Task: estimate the r2SCAN+rVV10//rev-vdW-DF2 result for the loss of one H atom from adsorbed CH₃CH₂CHC to the Al/Ir-terminated IrAl(110) surface, leaving CH₃CHCHC* and H* (remark: not checked against measurements).
Answer: ΔE_rxn (species adsorbed separately) -0.05 eV

Task: estimate the r2SCAN+rVV10 result for the reaction [CHO2]* + HfCp(NMe2)3 → NMe2* + [CHO2]Hf(C5H5)(NMe2)2* (HfCp(NMe2)3 = (cyclopentadienyl)tris(dimethylamido)hafnium) at a full inhibitor layer of HCOOH (bound by HCOOH → CHO2* + ½ H2; 6.7 per nm²), less one molecule per cell, on bare Cu(111) (1.48 nm² cell) (remark: an unconfirmed saddle).
Answer: Bader charge of the reacting Cu atom at the transition state 0.22 e, Bader charge of the reacting O atom at the transition state -1.29 e, Bader charge of the reacting Hf atom at the transition state 2.40 e and Bader charge of the reacting N atom at the transition state -1.09 e

Q: What does CCSD(T)//PBE0-D3(BJ) give for the gas-phase reaction PMe2Ph → PMe2 + Ph (remark: not checked against measurements)?
A: The bond dissociation enthalpy at 298 K is 351.2 kJ/mol.

Task: estimate the r2SCAN+rVV10 on rescaled PBEsol geometries result for a NiSi₂(132) slab (fluorite structure, unreconstructed, terrace ending in a whole Si-Ni-Si layer, vicinal to (111), third lowest-energy edge termination in PBEsol at midway chemical potentials, whose least coordinated atom is Ni with 4 neighbours, with 1 fewer Si atom per period than the crystal and its terraces would have) (remark: not checked against measurements).
Answer: vacuum work function 4.65 eV

Q: What does ωB97M-V//r2SCAN+rVV10 give for HNEt2 adsorbed on bare anatase TiO2(101) (coverage 0.86 per nm², intact)?
A: The adsorption energy (negative if bound) is -1.58 eV.

Task: estimate the optB88-vdW//rev-vdW-DF2 result for the C₆H₆/MoSi₂(110) adlayer (tetragonal, Mo/Si-terminated substrate) (1.61 nm² cell) (remark: not checked against measurements).
Answer: mean energy of adsorption per adsorbed species at 0.6 nm⁻² (more negative = stronger binding, zero = unbound) -0.82 eV, mean energy of adsorption per adsorbed species at 1.2 nm⁻² (more negative = stronger binding, zero = unbound) -0.82 eV, mean energy of adsorption per adsorbed species at 1.9 nm⁻² (more negative = stronger binding, zero = unbound) -0.82 eV, mean energy of adsorption per adsorbed species at 2.5 nm⁻² (more negative = stronger binding, zero = unbound) -0.78 eV, mean energy of adsorption per adsorbed species at 3.1 nm⁻² (more negative = stronger binding, zero = unbound) -0.77 eV and mean energy of adsorption per adsorbed species at 3.7 nm⁻² (more negative = stronger binding, zero = unbound) -0.73 eV

Task: estimate the HSE06-D3//r2SCAN+rVV10 result for CO on an a-SiO₂ surface with an OH density of 4.1 nm⁻² (coverage 0.69 per nm², intact) (remark: the same calculation in r2SCAN+rVV10 missed its lab check; one small patch, and a learned potential made the glass; the surface is metastable, as it has a lower form).
Answer: adsorption energy (negative if bound) -0.36 eV

Task: estimate the ωB97M-V/SMD//B3LYP-D4 result for Si–H oxidation in SiH(SiH₃)₂–H (Si cluster model) by Br₂(aq) (3 further explicit waters, etchant at 1 mol/L, one-step oxidation) (remark: this method missed its lab check; no saddle was found, so a constrained structure stands in for it).
Answer: Gibbs energy of the transition state relative to the separated reactants (Si-O forms, H-Br forms, Si-H breaks, Br-Br breaks and H transfer, 25 °C) 42.7 kJ/mol

Task: estimate the ωB97M-V//ωB97X-D3(BJ) result for gaseous CoI3 (name: cobalt triiodide) (remark: not checked against measurements).
Answer: first vertical ionization energy 8.88 eV and ionization energy (adiabatic, cation rearranged) 8.35 eV

Task: estimate the r2SCAN + T-matrix and Boltzmann transport result for Mg_Zr in monoclinic ZrO₂ (No. 14) (charge -2, no free-carrier scattering, 1e20 defects/cm³, averaged over directions) (remark: this method missed its lab check on dopants that give free carriers; the defect's scattering is probably a little low; the host's anharmonic force constants fit less well than usual).
Answer: phonon thermal conductivity degradation (T = 300 K) 14 % and additional thermal resistivity at 300 K 15 m K/kW

Q: What does scalar-relativistic PBE0 give for a two-atom system of uncharged As and Ta in free space (lowest electronic state found, classical scattering by the repulsive part of the potential, by centre-of-mass energy) (remark: not checked against measurements)?
A: The transport cross-section σ_tr at E = 100 eV is 4.68 Å², the transport cross-section σ_tr at E = 300 eV is 2.99 Å², the transport cross-section σ_tr at E = 1000 eV is 1.68 Å² and the transport cross-section σ_tr at E = 3000 eV is 0.947 Å².

Q: What does HSE06 give for polar orthorhombic (Pca21) HfO2 with Al on 6.25% of the cation sites and V on 6.25% of the cation sites (stress-free, one quasi-random Hf28Al2V2O64 cell, single domain, axis 1 the long one and 3 along the polarization as counted from fluorite) (remark: not checked against measurements; the polar phase is strongly distorted)?
A: The C44 is 80 GPa, the C55 is 18 GPa and the C66 is 63 GPa.

Q: What does r2SCAN-D4//ωB97X-D3(BJ) give for the gas-phase reaction RuO4 + SiH3OH → RuO3(OSiH3)(OH) (second reactant: a molecular model of a lone silanol, in its smallest model; surface modeled: silica) (remark: not checked against measurements)?
A: The activation enthalpy at 298 K relative to the separated reactants on the singlet surface is 95.5 kJ/mol.

Q: What does HSE06 give for Hᵢ in Te-I (remark: this method missed its lab check)?
A: The q_max (stable charge states) is 1 e and the lowest stable net charge is -1 e.

Q: What does BEEF-vdW on rev-vdW-DF2 geometries give for an ordered monolayer of the carboxylic acid C3H6O2 (R-COOH → RCOO* + H*, R = ethyl, H* on a surface anion) on pristine (001) facet of monoclinic-phase HfO₂ (3.79 molecules per nm², 1 per cell) (remark: not checked against measurements; includes a rearrangement of the surface)?
A: The SAM formation energy per molecule vs the unfunctionalized surface and gas-phase precursor (negative if exothermic) is -1.78 eV.

Q: What does HSE06 give for Hf₀.₅Zr₀.₅O₂:Sr (Pca2₁, 3.12% cation-site substitution, 1.56% of O sites vacant for charge balance) (stress-free, one quasi-random Zr16Hf15SrO63 cell) (remark: not checked against measurements)?
A: The mean electronic dielectric constant is 4.50.

Task: estimate the r2SCAN ΔSCF on HSE06 geometries result for an As atom (bonded to 1 Al at 2.44 Å, 1 As at 2.49 Å, 1 Ga at 2.59 Å and 1 In at 2.70 Å; 4.8 Å from the defect's centre; 1.1 Å into the In0.5Ga0.5As from the interface) at a regular As-As bond with added H (charge +1; 1.4 Å into the In0.5Ga0.5As from the interface) in a stack of As-terminated In₀.₅Ga₀.₅As(001)/Al₂O₃ heterostructure (remark: atoms' shifts narrowly missed their lab check; one small model of the interface; the alloy is an ordered stand-in).
Answer: As 3d BE shift (reference: mean line position inside defect-free In₀.₅Ga₀.₅As) 0.49 eV

Q: What does harmonic transition-state theory on rev-vdW-DF2 give for the loss of one H atom from adsorbed COH to the N/Ti-terminated TiN(100) surface, leaving CO* and H* (remark: this method missed its lab check on barriers)?
A: The log₁₀ of the forward rate constant k_f (s⁻¹) at 200 °C is 5.3, the log₁₀ of the forward rate constant k_f (s⁻¹) at 300 °C is 6.5, the log₁₀ of the forward rate constant k_f (s⁻¹) at 400 °C is 7.3 and the log10 of the site-normalized backward rate constant in s⁻¹ at unit coverages, 300 °C is -2.6.

Q: What does LAK with a full core hole on r2SCAN geometries give for an O atom (of a hydroxyl; neighbours In at 2.25 Å (which has 5 O), In at 2.30 Å (6 O), In at 2.35 Å (6 O); H at 0.996 Å; 1.0 Å from the defect) at interstitial H (charge +1; as a hydroxyl; nearest metals In at 2.6 Å, In at 2.6 Å, In at 2.9 Å, In at 3.0 Å and In at 3.2 Å) in a-In₂O₃ (1 eV broadening, energy scale calibrated to ZnO's measured peak) (remark: such values missed their lab check; a learned potential made the glass)?
A: The E_onset (O K-edge, σ = 0.25 Mb) is 533.29 eV, the normalized first moment of the O K-edge XAS spectrum over 528–548 eV is 538.99 eV, the photon energy of the 1st of 3 absorption maxima at the oxygen K edge is 535.0 eV, the O K-edge NEXAFS peak energy (2nd peak out of 3) is 537.7 eV and the O K-edge absorption peak energy (3rd of 3 peaks) is 539.5 eV.

Q: What does r2SCAN give for an O atom (bonded to 1 In, 1 Ga and 2 Zn; 3.70 Å from the defect) at an O vacancy (charge 0; the missing O was bonded to 2 In and 2 Zn; nearest metals Zn at 1.7 Å, Zn at 1.8 Å, In at 2.4 Å, In at 2.7 Å and Zn at 2.7 Å) in amorphous In-Ga-Zn-O (In:Ga:Zn = 5:1:3) (remark: not checked against measurements; a learned potential made the glass; with the core hole its sign may differ)?
A: The initial-state O 1s core-level binding energy shift relative to the O average in the defect-free film is 0.44 eV and the O 1s binding energy shift without final-state effects, relative to the same atom in the absence of the defect is -0.06 eV.

Q: What does r2SCAN-D4//ωB97X-D3(BJ) give for H⁺ fragment ion production via e⁻ + RuHCl₃ → RuCl₃ + H⁺ + 2e⁻ in the gas phase (remark: not checked against measurements; a ground state's spin is unsure)?
A: The thermochemical threshold E_th(0 K) is 15.91 eV.

Q: What does ωB97M-V//ωB97X-D3(BJ) give for the fragmentation pathway [NbBr₄]⁺ → NbBr₃ + [Br]⁺ (gas phase) (remark: not checked against measurements)?
A: The energy of dissociation at 0 K is 7.35 eV.

Task: estimate the r2SCAN ΔSCF result for Hᵢ in cuprite (Cu₂O) (charge +1, atom: Cu with 2 O at 1.88 to 1.93 Å and 5 Cu at 2.40 to 2.50 Å, part of the defect) (remark: such values missed their lab check, which had only other elements).
Answer: Cu 2p binding energy shift with respect to the pristine bulk 0.96 eV, initial-state Cu 2p binding-energy shift with respect to the pristine crystal 0.87 eV and ΔE_B(Cu 2p) due to final-state effects (vs. the pristine host) 0.09 eV

Q: What does PBEsol on rescaled r2SCAN geometries give for a free-standing (100) nanofilm (thickness 1.82 nm) of Ta (No. 229) (11 atomic layers, 300 K, current along [011]) (remark: not checked against measurements)?
A: The conductance per unit width in the ballistic limit is 27.1 G₀/nm, the ballistic conductance per unit cross-sectional area is 1.16 ×10¹⁵ S/m², the per-area ballistic conductance ratio (G/A)/(G/A)_bulk is 0.649 and the bulk-normalized conductivity (CRTA, same τ as bulk) is 0.541.

Q: What does r2SCAN give for a Si dangling bond (backed by two Si and one O) with added F near the interface of La-doped HfO2/SiO2 on Si(001) (0.5 Å into the Si from interface 1, the upper (001) face of Si against SiO2) (remark: one site in one model; the site was built around H, so may be tight; a lower structure may be missing; not checked against measurements)?
A: The binding energy referenced to interstitial fluorine 6.6 Å inside the silicon (positive when bound, Fermi level at the silicon valence band edge) is 3.09 eV, the binding energy with respect to the fluorine interstitial 6.6 Å deep in the silicon (positive when bound) for a Fermi level in the middle of the silicon band gap is 3.47 eV and the BE vs. interstitial F at depth 6.6 Å in Si (E_F at Si CB edge, positive = bound) is 3.54 eV.

Q: What does r2SCAN+rVV10//rev-vdW-DF2 give for the Langmuir–Hinshelwood step cyclo[CCHCHCHCH](a) + O(a) → cyclo[CCCHCHCH](a) + OH(a) over Mo(110) (remark: the same calculation in rev-vdW-DF2 missed its lab check)?
A: The reaction barrier referenced to the separately adsorbed reactants is 1.21 eV.

Q: What does PBEsol ΔSCF on r2SCAN geometries give for the mean line of the regular N atoms inside the electrode in a stack of HfO₂ (monoclinic, (001) orientation) between TiN(111) electrode layers (remark: one small model of the interface)?
A: The Fermi-level-referenced N 1s binding energy (calibrated with one measured line) is 397.33 eV.

Q: What does RPBE on rescaled r2SCAN geometries give for decohesion at a (111) layer of interstitial oxygen atoms in Al (No. 225) (3.63 O per nm² or 1 per 4 primitive cells of the plane, neutral cell, cut between atomic planes 2.30 Å apart) (remark: not checked against measurements)?
A: The change in work of separation per O solute atom vs. the undoped crystal, without surface relaxation is -0.94 eV, the rigid-block cohesive strength estimated at the separation of maximum traction in r2SCAN is 8.33 GPa and the relative change in cohesive strength vs. the pure crystal (estimated at the r2SCAN peak-stress separation) is -22.9 %.

Q: What does HSE06 give for an adatom of S on free-standing monolayer MoS2 (2H) under 2% biaxial compression (remark: not checked against measurements)?
A: The binding energy of the free neutral atom to the sheet (positive if bound) is 1.65 eV.

Task: estimate the PBEsol result for Zr at the (10-12)[1-210] symmetric tilt grain boundary in hcp Ru (one solute atom per 0.69 nm²) (remark: only its sign in r2SCAN was checked against measurements).
Answer: Rice-Wang change in work of separation per solute atom, solute left in its as-cleaved position (negative if embrittling) -0.21 eV

Task: estimate the PW6B95-D3(BJ)//ωB97X-D3(BJ) result for the bimolecular gas-phase insertion step SiH₂ + SiH₂(CH₃)₂ → CH₃SiH(CH₃)SiH₃ (remark: the same calculation in ωB97M-V missed its lab check on activation energies; a lower saddle may exist).
Answer: enthalpy of the singlet transition state for step 2 of 2 relative to the separated reactants at 298 K -75.5 kJ/mol

Task: estimate the r2SCAN+rVV10 result for a free-standing (-101) slab of monoclinic (P21/c) Hf₀.₅Zr₀.₅O₂ with 8 cation layers (Hf and Zr in alternate planes, with 1 × (O replaced by 2 Cl) on each face per 35 Å² cell) (remark: not checked against measurements).
Answer: cation sublattice layer spacing L1–L2 (L1 at the surface, both faces averaged) 1.875 angstrom, cation sublattice layer spacing L2–L3 (L1 at the surface, both faces averaged) 2.050 angstrom, cation sublattice layer spacing L3–L4 (L1 at the surface, both faces averaged) 1.981 angstrom and cation sublattice layer spacing L4–L5 (L1 at the surface, both faces averaged) 1.979 angstrom